We ran AM05 on Y2La2O [P4/mmm] (cell parameters taken from Y2Sc2O) and found that its DOS within ~0.2 eV of EF is 0.926 states/eV per atom.
When MoIr5 [Cmmm] is calculated with HSE12s, the DOS within ~0.2 eV of EF is 0.483 states/eV per atom.
When Mo2VC2 [R-3m] is calculated with r2SCAN, the DOS within ~0.2 eV of EF is 0.532 states/eV per atom, the orientationally averaged unscreened plasma frequency is 5.157 eV, the intraband plasma frequency ωp (E ∥ ab) is 5.691 eV, the ħω_p,c is 3.874 eV, the ρ × λ (directional average) is 9.326 10⁻¹⁶ Ω m² and the ρλ figure of merit for basal-plane transport is 7.684 10⁻¹⁶ Ω m².
We ran r2SCAN on MnPd5 [P-62m] (sheared by +6.75% between the [1-100] and [11-20] axes) (remark: not the ground state) and found that its DOS within ~0.2 eV of EF is 0.902 states/eV per atom, its spin polarization around the Fermi energy is -28.83 % and its largest on-site spin moment is 4.213 μB.